GGA-PBEsol run on S-doped Σ9 (221)[1-10] symmetric tilt grain boundary of fcc Ir, 1 solute atom per 0.89 nm² (remark: the same calculation in r2SCAN missed its lab check) finished: segregation energy from a substitutional site in bulk Ir (negative if bound) (most stable site) = -1.48 eV